First-principles data

compound & symmetry & functional & RI (long-wavelength limit) & high-frequency dielectric constant & real refractive index (589 nm) & optical anisotropy Δn in the long-wavelength limit & Δn(589 nm) & reciprocal dispersive power \\
\hline
K3Pr2HoSe6 & C2/m & r2SCAN+rVV10 shifted to the HSE06 gap & 2.29 & 5.24 & 2.45 & 0.138 & 0.192 & 10 \\
CsCoC₄O₄ & I4̄, no. 82 & r2SCAN shifted to the HSE06 gap & 1.79 & 3.21 & 1.85 & 0.029 & 0.032 & 20 \\